DFT results

Sn3TaS5Se3 (Pm, #6) by r2SCAN+rVV10 → K_0 33 GPa
ordered Cs0.5K1.5AgSb (Pm, #6) by Hartree-Fock → K_0 13 GPa
Ag2AuZr (I-4m2, #119) by PBEsol → K_0 141 GPa
In2ScYN4 (P4mm, #99) by PBEsol → K_0 178 GPa
Cr2Mo3VW2 (I4mm, #107) by PBEsol → K_0 278 GPa
AlGa3N3P (Cm) by PET-MAD-S 1.6 (machine-learned potential) → K_0 152 GPa
Cs4SSe (P4/mmm) by PET-OMat-S (machine-learned potential) → K_0 13 GPa
CuIr2Hf3 (P4/mmm, #123) by SevenNet-l3i5 (machine-learned potential) (remark: doubtful: it relaxed to a cell whose proportions differ from the given one's by over 8%) → K_0 167 GPa
La5Si (Cmmm, #65) by PET-OMat-S (machine-learned potential) → K_0 36 GPa
IrRu2Si3 (P4/mmm, #123) by PBEsol → K_0 274 GPa
cubic perovskite BaSiO3 (Pm-3m, #221) by LDA → K_0 217 GPa
ordered In0.4Al0.6As0.8Sb0.2 (R3m, #160) by PBEsol → K_0 61 GPa
HfAuAl (P63/mmc) by HSE12 → K_0 145 GPa
AlZnCuSc (F-43m, #216) by PBEsol → K_0 107 GPa
ZnBe2SSe2 (Cmc21, #36) by PBEsol → K_0 79 GPa
V2Pd3 (I4/mmm) by PBEsol → K_0 214 GPa
VAlSr2O6 (Fm-3m, #225) by HSE06 → K_0 192 GPa
Rh4CuAl5 (P-6m2) by PBEsol → K_0 168 GPa
In6AlSb7 (R3m) by PBEsol → K_0 44 GPa
NiAuCo (I4mm, #107) by EAM (force field) → K_0 151 GPa
Ir3Co2Ti3 (P-62m, #189) by HSE06 → K_0 253 GPa
Sc4P3Se (I4/mmm, #139) by PBEsol → K_0 102 GPa
Hf3NbCN3 (Pm-3m) by PBEsol → K_0 285 GPa
ordered W0.5Mo0.5Si0.5Ge1.5 (Cm, #8) by MACE-MPA-0 (machine-learned potential) → K_0 180 GPa